Crystal; Space group; Case; Theory; Greatest distance moved by any host atom [angstrom]
CrCuNi14; P4/mmm, tetragonal; neutral point defect B_i, supercell of 32 atoms; DFT-PBEsol; 0.136
AsNaSSe; Cc, monoclinic; neutral point defect O_i, supercell of 32 atoms; DFT-HSE06; 0.509
Ba2GePt6Sn; C2/m, monoclinic; neutral point defect Pt_i, supercell of 30 atoms; DFT-r2SCAN; 0.475
AlCa3Na3Sb4; P6_3mc, hexagonal; neutral point defect H_i, supercell of 44 atoms; DFT-r2SCAN; 0.584